Simulation summary

crystal  system  theory  remark  result
decomposition of adsorbed SiH4 to adsorbed SiH3 and adsorbed H on silicon-terminated C54 TiSi2(111) with 10.3 preadsorbed chlorine atoms per square nanometer  cell cross-section 1.36 nm^2  RPBE//rev-vdW-DF2  not checked against measurements; the surface itself rearranges; the layer rearranges into a lower form than its reference; an adsorbed state may be short-lived; the layer has a lower arrangement that the search missed; may include a further rebuilding of the surface  reaction energy relative to isolated adsorbed species, without coadsorbate interactions 0.88 eV
breakdown of Al(CH2CHCH2)(CH3) already adsorbed on Al/Co-terminated CoAl(110) into Al(CH2CHCH2)* and CH3*  -  r²SCAN+rVV10//rev-vdW-DF2  this method puts whole depositions too far uphill; the slab's lower magnetic state isn't used  reaction energy relative to isolated adsorbed species, without coadsorbate interactions -0.02 eV
the reaction CuO* → Cu* + O* on Cu(111)  -  optB88-vdW//rev-vdW-DF2  this method puts whole depositions too far uphill  reaction energy relative to isolated adsorbed species, without coadsorbate interactions -0.12 eV
a-SiCN:H with 21 at.% H (modeled as Si46N32C26H28)  reaction Si-H + NH3 → Si-NH2 + H2 of one molecule with one Si-H bond, site-averaged over 3 representative bonds  r²SCAN on r²SCAN+rVV10 geometries  the same calculation in r2SCAN+rVV10 missed its lab check on reaction energies; the glass is a bond-switching model; this glass's gap and easiest reactions may be those of defects  net reaction energy (zero at infinitely separated molecule and glass, byproduct evolved as free gas, exothermic negative) 0.17 eV
the reaction SiHN(CH3)2* → SiN(CH3)2* + H* on Si-terminated hexagonal MoSi2(10-11)  -  r²SCAN+rVV10//rev-vdW-DF2  not checked against measurements  reaction energy relative to isolated adsorbed species, without coadsorbate interactions -0.34 eV
hydroxylated m-ZrO2(-111) slab carrying 4.5 bridging OH per nm²  reaction O-H* + Ru(dmpd)2 → O-Ru(dmpd)* + Hdmpd (Ru(dmpd)2 = bis(2,4-dimethylpentadienyl)ruthenium), simulation cell cross-section 1.33 nm²  HSE06-D3(BJ)//r²SCAN+rVV10  not checked against measurements  reaction energy before product desorption, relative to the separated reactants -0.67 eV; energy of the separated products relative to the separated reactants 0.67 eV; ΔEr for non-interacting reactants going to non-interacting products, with the surface annealed -0.08 eV; byproduct desorption energy, E_des 1.34 eV
H-transfer step from adsorbed CH3C(CH2)OH to the Ru(10-15) surface, CH3C(CH2)OH* → CH3C(CH)OH* + H*  -  RPBE//rev-vdW-DF2  not checked against measurements  reaction energy relative to isolated adsorbed species, without coadsorbate interactions -0.09 eV
bare Mo(110) surface  reaction [C5H13O2Si]* + Hf(NMe2)4 → NMe2* + [C5H13O2Si]Hf(NMe2)3* (Hf(NMe2)4 = tetrakis(dimethylamido)hafnium) at a full inhibitor layer of trimethoxy(propyl)silane (bound by Si(nPr)(OMe)3 → SiC5H13O2* + CH2O* + ½ H2; 2.0 per nm²), simulation cell cross-section 1.54 nm²  rev-vdW-DF2//r²SCAN+rVV10  not checked against measurements; a product has no bond to the surface, and might desorb; other bonds change too  reaction energy before product desorption, relative to the separated reactants 0.13 eV
OH-terminated amorphous HfO2 (6.7 OH nm⁻²)  reaction C3H7Cl2Si* + H* → C3H8 + Cl2Si* at a full inhibitor layer of trichloro(propyl)silane (bound by Si(nPr)Cl3 + H* → SiC3H7Cl2* + HCl; 2.5 per nm²), simulation cell cross-section 1.19 nm²  optB88-vdW//r²SCAN+rVV10  r2SCAN+rVV10 missed its lab check on layers' densities and losses; one patch of a glass that a learned potential made  ΔEr (products adsorbed on the surface) 0.08 eV; energy change of reaction, with the gaseous product released from the surface 0.63 eV; byproduct desorption energy, E_des 0.55 eV
OH-terminated amorphous SiO2 (4.1 OH nm⁻²)  reaction MoF6 → MoF5* + F* at a full inhibitor layer of ethanol (bound by EtOH + OH* → C2H5O* + H2O; 3.4 per nm²), less one molecule per cell,, simulation cell cross-section 1.45 nm²  r²SCAN+rVV10  not checked against measurements; a product has no bond to the surface, and might desorb; one patch of a glass that a learned potential made; the slab has a lower form  reaction energy before product desorption, relative to the separated reactants -0.89 eV
F-transfer step from adsorbed PFO to the Ir(111) surface, PFO* → PO* + F*  -  RPBE//rev-vdW-DF2  not checked against measurements  reaction energy relative to isolated adsorbed species, without coadsorbate interactions 0.50 eV
reaction Ir(C2H4)2(Cp)* → Ir(C2H4)2* + (Cp)* on Al/Ir-terminated IrAl(110)  -  rev-vdW-DF2  this method puts whole depositions too far uphill  reaction energy relative to isolated adsorbed species, without coadsorbate interactions -1.97 eV
otherwise H-passivated 4H-SiC(0001)  reaction GeH4(g) → GeH3* + H* (dissociative adsorption) at two neighbouring top atoms (bare Si and bare Si), periodic surface cell, 0.98 nm²  ωB97M-V//r²SCAN+rVV10  not checked against measurements; its electronic state is in doubt; other bonds change too  energy change on going from the separated reactants to the product -2.25 eV
surface reaction CHCHCHCHCHCHCHC_ads → CHCHCHCH_ads + CHCHCHC_ads at the Al-terminated (001) surface of θ-CuAl2  -  RPBE//rev-vdW-DF2  not checked against measurements  reaction energy relative to isolated adsorbed species, without coadsorbate interactions 0.57 eV
the reaction CH2NH2* → CH2* + NH2* on Si-terminated NbSi2(10-12)  -  optB88-vdW//rev-vdW-DF2  not checked against measurements  reaction energy relative to isolated adsorbed species, without coadsorbate interactions -0.93 eV
B/P co-doped amorphous silica (3 B and 2 P per 14 Si, Si28B6P4O75 supercell)  reaction Si-O + H2O → Si-OH + H-O of one molecule with one Si-O bond, scissile bond 1.66 Å, one site picked for a low-lying TS, Si reaction center bound to 4 O, departing O bound to 1 P and 1 Si at 123° from the scissile bond  rev-vdW-DF2 on r²SCAN+rVV10 geometries  the same calculation in r2SCAN+rVV10 missed its lab check on reaction energies; the glass is a bond-switching model; other bonds change too; the molecule splits at another bond first  ΔE_rxn (vs. free molecule + empty glass, negative = favourable) -0.40 eV
Co/Si-terminated CoSi(100): SiI3OC(CH3)(CHC(CH3)(O))* -> acac* + SiI3*  acac: acetylacetonate  r²SCAN+rVV10//rev-vdW-DF2  not checked against measurements; a lower, chelated state may have been missed; the slab's lower magnetic state isn't used  reaction energy relative to isolated adsorbed species, without coadsorbate interactions -1.28 eV
dissociation of adsorbed CH3CCH into CH3CC* and H* on Al-terminated Al3Ta(110)  -  r²SCAN+rVV10//rev-vdW-DF2  not checked against measurements  reaction energy relative to isolated adsorbed species, without coadsorbate interactions 0.64 eV
H-transfer step from adsorbed CHCHCHC to the Rh(111) surface, CHCHCHC* → CCHCHC* + H*  -  RPBE//rev-vdW-DF2  not checked against measurements  reaction energy relative to isolated adsorbed species, without coadsorbate interactions -0.23 eV
amorphous Si3N4 with 4.3 NH2 and 4.3 NH per nm²  reaction NH2* + iPrOH → OiPr* + NH3 (iPrOH = isopropanol), 1.16 nm² cell  HSE06-D3(BJ)//r²SCAN+rVV10  not checked against measurements; its edge-sharing tetrahedra may be unusually reactive; one patch of a glass that a learned potential made; the slab has a lower form  reaction energy before product desorption, relative to the separated reactants -1.25 eV; energy of the separated products relative to the separated reactants -0.72 eV; byproduct desorption energy, E_des 0.53 eV
Cl/Si(100)-(2×1) with Cl-Si-Si-Cl dimers  etch step (*Si)2(*SiCl)Si• + CCl4(g) → (*Si)2(*SiCl)SiCl + CCl3(g) (the dangling bond taking Cl from CCl4), supercell cross-section 1.18 nm²  HSE06-D3(BJ)//r²SCAN+rVV10 with a ωB97M-V cluster correction  not checked against measurements  energy of the separated products relative to the separated reactants -1.33 eV; E(adsorbed products) − E(separated reactants) -1.60 eV; energy required to desorb the volatile reaction product 0.27 eV
OH-terminated amorphous TiO2 (4.1 OH nm⁻²)  reaction [C2H5O]* + Hf(NMe2)4 → NMe2* + [C2H5O]Hf(NMe2)3 (Hf(NMe2)4 = tetrakis(dimethylamido)hafnium) at a full inhibitor layer of ethanol (bound by EtOH + OH* → C2H5O* + H2O; 4.1 per nm²), simulation cell cross-section 1.46 nm²  HSE06-D3(BJ)//r²SCAN+rVV10  not checked against measurements; one patch of a glass that a learned potential made  energy of the separated products relative to the separated reactants -0.10 eV
decomposition of chemisorbed or physisorbed C2H6 to surface-bound C2H5 and H on Al/Ni-terminated NiAl(110)  -  RPBE//rev-vdW-DF2  not checked against measurements  reaction energy relative to isolated adsorbed species, without coadsorbate interactions 0.99 eV
clean Ge(001)-(2×1) apart from the reaction site  reaction BH2* → BH* + H* (decomposition of an adsorbed fragment; the group's H moves to a surface Ge atom that is two bonds from its site, and its B atom bonds to a surface Sn atom that is bonded to its site) at the two atoms of one dimer (Ge-BH2 and Sn-H), periodic surface cell, 2.56 nm²  HSE06-D3(BJ)//r²SCAN+rVV10  not checked against measurements; the surface rearranged as it relaxed  reaction energy ΔE 0.97 eV; reaction energy to the product, at the best site found 0.11 eV
wurtzite CoO(0001) with 5.7 bridging OH per nm² (a model of cobalt's native oxide)  reaction MoCl5 → MoCl4* + Cl*, 1.40 nm² cell  HSE06-D3(BJ)//r²SCAN+rVV10  not checked against measurements; its electronic state is in doubt; other bonds change too  ΔE_rxn (separated reactants → adsorbed products, surface annealed) -3.93 eV
the reaction Mo(NH3)Cl* → Mo(HCl)(NH2)* on Mo/N-terminated β-Mo2N(001)  -  r²SCAN+rVV10//rev-vdW-DF2  this method puts whole depositions too far uphill  reaction energy relative to isolated adsorbed species, without coadsorbate interactions 1.73 eV
TiN(111), with a full layer of O in the places of the next N, and H on one O in three  reaction O-H* + MoOF4 → O-MoOF3* + HF, 0.93 nm² cell  rev-vdW-DF2//r²SCAN+rVV10  not checked against measurements  reaction energy before product desorption, relative to the separated reactants -0.97 eV; energy of the separated products relative to the separated reactants -0.47 eV; byproduct desorption energy, E_des 0.50 eV
the reaction Al(CH3)3I* → Al(CH3)3* + I* on Al-terminated Al3Ti(110)  -  optB88-vdW//rev-vdW-DF2  this method puts whole depositions too far uphill  reaction energy relative to isolated adsorbed species, without coadsorbate interactions -0.23 eV
reaction Ni(Me-amd)2* + H* → Ni(Me-amd)* + HMe-amd* on Ni-terminated δ-Ni2Si(100) (axes b < a < c)  HMe-amd: N,N'-dimethylacetamidine, Me-amd: N,N'-dimethylacetamidinate  r²SCAN+rVV10//rev-vdW-DF2  this method puts whole depositions too far uphill  reaction energy relative to isolated adsorbed species, without coadsorbate interactions -0.53 eV
dissociation of adsorbed SiBrCl into SiCl* and Br* on Si-terminated Mo3Si(110)  -  optB88-vdW//rev-vdW-DF2  not checked against measurements  reaction energy relative to isolated adsorbed species, without coadsorbate interactions -0.03 eV
H-transfer step from adsorbed CH3NHC to the Ni(111) surface, CH3NHC* → CH3NC* + H*  -  rev-vdW-DF2  not checked against measurements  reaction energy relative to isolated adsorbed species, without coadsorbate interactions 0.06 eV
reaction Co(Me-amd)* + H* → Co* + HMe-amd* on Si-terminated CoSi2(111)  HMe-amd: N,N'-dimethylacetamidine, Me-amd: N,N'-dimethylacetamidinate  RPBE//rev-vdW-DF2  this method puts whole depositions too far uphill  reaction energy relative to isolated adsorbed species, without coadsorbate interactions 0.59 eV